Calculated properties

compound & symmetry & system & method & remark & result \\
\hline
wurtzite aluminum nitride & No. 186 & complex formed by Mg replacing Al and a N-site vacancy, charge +1, spin 1/2, about Cs symmetry, nucleus: Al with 3 N at 1.82 to 1.83 Å, 3.6 Å from the atom with the most spin & PBEsol on HSE06 geometries & the isotropic part lacks core polarization & isotropic ²⁷Al HFCC 0.48 MHz; axial part b of the aluminum-27 hyperfine interaction (A∥ = A$_{iso}$ + 2b) 4.34 MHz \\
ferroelectric Pca2_1 Hf$_{0.5}$Zr$_{0.5}$O$_{2}$(001) film sandwiched between Ti-terminated TiN(111) electrodes under short-circuit conditions & - & 8 cation planes thick, ordered alloy, rock-salt TiN strained to fit the film, abrupt single-domain model, polarization counted from cubic fluorite, with 1/2 O removed and 1/2 N added for each outermost cation at its top interface, polarized away from the top interface, at the interface that the polarization points away from & r2SCAN+rVV10 & not checked against measurements; the film became distorted at an interface & number of contacts from film N to electrode Ti, normalized by interface area 11.4 per nm²; minimum d(N–Ti) across the interface (film N, electrode Ti) 2.02 Å; average N(film)–Ti(electrode) contact distance 2.11 Å; number of contacts from film O to electrode Ti, normalized by interface area 11.4 per nm²; minimum d(O–Ti) across the interface (film O, electrode Ti) 2.06 Å; average O(film)–Ti(electrode) contact distance 2.13 Å \\
antipolar orthorhombic (Pbca) HfO2 with Be on 3.12% of the cation sites and compensating vacancies on 1.56% of the O sites & - & clamped to the polar phase's (111) plane at +2% biaxial strain, in its own lowest orientation, one quasi-random Hf31BeO63 cell & HSE06 on r2SCAN+rVV10 geometries & not checked against measurements & computed band gap (counting any defect levels) 5.39 eV \\
interstitial Y in p-OSG (SiCOH), CH3/Si = 2/3 & - & charge +1, mean over cells & PBEsol on r2SCAN geometries & not checked against measurements; the glass is a bond-switching model; a saddle is unconfirmed; a lower path may be missing & barrier to diffuse 10 Å from its lowest-energy site 4.74 eV \\
Ga$_{2}$O$_{3}$ (amorphous) & - & Ga atom (bonded to 4 O and 1 H; to 4 O without the defect; 2.01 Å from the defect) at an O vacancy holding one H (charge -1; as H on metal; the missing O was bonded to 3 Ga; nearest metals Ga at 1.5 Å, Ga at 1.7 Å, Ga at 2.0 Å, Ga at 3.1 Å and Ga at 3.3 Å) & DFT-r2SCAN & such values missed their lab check; a learned potential made the glass; metals trap two of the electrons & C_Q(⁷¹Ga) 26.5 MHz; quadrupole asymmetry parameter η 0.57 \\
amorphous indium-gallium oxide (1:2 In:Ga) & - & In atom (bonded to 6 O; 3.91 Å from the defect) at an O vacancy holding two H (charge +2; as one H on metal and a hydroxyl; the missing O was bonded to 2 In and 1 Ga; nearest metals Ga at 1.9 Å, In at 2.7 Å, Ga at 3.0 Å, Ga at 3.2 Å and In at 3.4 Å) & DFT-r2SCAN & not checked against measurements; a learned potential made the glass; without the cell's charged background, about 0.2 eV higher per unit of positive charge; with the core hole its sign may differ & ΔE$_{B}$(In 1s, initial state) with respect to the pristine-film In average -0.34 eV; initial-state In 1s core-level binding energy shift relative to the same atom in the defect-free structure 0.02 eV \\
surface-fluorinated monoclinic HfO$_{2}$($\bar{1}$11) (F coverage: 18.3 atoms/nm²) & - & ligand transfer F* + SnCl2 → Cl* + SnFCl, which hands Cl to a top Hf atom (originally bonded to 5 F and 3 O), 1.31 nm² cell & r2SCAN+rVV10 & the starting site has a lower form; the surface is metastable, as it has a lower form & zero-point vibrational energy correction to the adsorption energy before reaction 0.03 eV \\
NiSi$_{2}$ (nickel disilicide) & No. 225 & vacancy-mediated Cd diffusion, on Si's site, paired with a vacancy of Si & RPBE on r2SCAN geometries & not checked against measurements & vacancy–solute binding energy, positive for attraction -0.18 eV \\